Calculated properties

When an O atom (in O3; bonded to O, and to Si of the surface) of reacted O3 (turned into CH3O3 (with CH3 from the slab, on Si)) on α-cristobalite-type SiO<sub>2</sub>(101) with 4.9 CH<sub>3</sub>/nm² attached to surface silicon atoms (adsorbed at an areal density of 0.61/nm²) is calculated with r2SCAN ΔSCF on r2SCAN+rVV10 geometries (remark: its lab check passed, but had no case like this; other products may be lower), the initial-state term of ΔE<sub>B</sub>(O 1s) relative to the substrate line is 1.62 eV.